As measured, Sr (Fm-3m) has a shear modulus of 6.03 GPa and a Poisson's ratio of 0.284. As measured, Sr (α (A1), Fm-3m) has a Young's modulus of 15.7 GPa (298 K). As measured, Sr (α (Cu type, fcc), Fm-3m) has a longitudinal speed of sound of 2780 m/s, or 2.78 km/s. According to DFT (r2SCAN), hexagonal close-packed strontium has an electronic density of states near the Fermi level (within about 0.2 eV) of 1.332 states/eV per atom, a G_VRH of 6.63 GPa, a Hill Young's modulus EH of 16.81 GPa, an energy relative to fcc of 4.28 meV/atom, a νH of 0.269 and a longitudinal sound velocity vl (polycrystalline) of 2.865 km/s.
According to SCAN, MgZn2-type ScRu2 has an electronic density of states near the Fermi level (within about 0.4 eV) of 0.930 states/eV per atom.
According to MACE-MPA-0 (machine-learned potential), Hf2CoPt3Si4 (space group P-4m2) (+4.5% (001) biaxial strain, out-of-plane dimension fixed) has an energy difference ΔE with respect to the unstrained lattice of 58.42 meV/atom and a mean in-plane normal stress in the tension-positive convention of 11.88 GPa.
At the AM05 level, SiGe (space group R3m) shows a mean atomic volume of 22 Å³ per atom.
According to hybrid DFT (HSE06), Pb2TiSnO6 (space group P4/mmm) has a calculated bandgap energy of 3.1 eV.
At the rev-vdW-DF2 level, Ge2ScGaS5 (space group P3m1) shows a volumetric mass density of 3.894 g/cm3, a mean distance to the closest neighbouring atom of 2.553 Å, an a of 3.711 Å, a cell parameter along the c axis of 15.03 Å and an avg. 1NN shell distance (S site) of 2.611 Å.
According to PET-OMat-S+D3(BJ) (machine-learned potential), W2S3Se (space group P-6m2) (P-6m2 order with 15% unlike pairs) has a total energy with respect to the P3m1-ordered phase of 3.180 meV/atom.
At the DFT (r2SCAN) level, Ni2PdIn3 (space group Cmmm) ((001) biaxial strain, ε = +1%) shows a longest Pd bond length in the first coordination shell of 2.754 Å and a relative change in the (001) interplanar spacing of -0.617 %.
At the DFT-PBE level, Ca3ZnF8 (space group Cmmm) ((100) biaxial strain, ε = -3.6%) shows a calculated bandgap energy of 5.7 eV.
At the HSE06@PBE level, CsRbAu2O4 (space group Amm2) shows a calculated bandgap energy of 3.3 eV.
According to PET-OMat-S+D3(BJ) (machine-learned potential), α-PbO (space group P4/nmm) (-1.5% biaxial strain in the (001) plane) has an energy difference ΔE with respect to the unstrained lattice of 3.364 meV/atom and a mean in-plane normal stress in the tension-positive convention of -1.847 GPa.
At the GFN1-xTB (tight binding) level, InGa2N3 (space group P63mc) (uniaxial strain ∥ [11-20]: +2%) shows an energy difference ΔE with respect to the unstrained lattice of 2.022 meV/atom and a uniaxial stress (tension positive) of 2.273 GPa.
According to DFT-PBE, FeNi2Zn (space group Pmmm) has an electronic density of states near the Fermi level (within about 0.2 eV) of 0.679 states/eV per atom, an average vF of 3.678 10⁵ m/s, a spin polarisation of the electronic states near the Fermi level of -52.28 % and a largest local spin magnetic moment μ_spin of 2.756 μ_B.
At the SevenNet-l3i5 (machine-learned potential) level, AlCu (space group P-6m2) ((0001) biaxial strain, ε = +1.6%) shows a min. optical phonon freq. at Γ (imag. as negative) of 172.8 1/cm.
According to SevenNet-0 (machine-learned potential), ZrNbSi4 (space group P2/c) has a G_VRH of 50.93 GPa, a Hill Young's modulus EH of 136.1 GPa, a νH of 0.336, a longitudinal sound velocity vl (polycrystalline) of 6.285 km/s, a transverse sound velocity vt of the polycrystalline aggregate of 3.126 km/s and a θD from the mean sound velocity of 416.7 K.
When AlSb (F-43m) is measured, the formation enthalpy is -50.2 kJ/mol. According to rSCAN, AlSb (aluminum antimonide) has a formation energy from the elements of -0.3 eV per atom.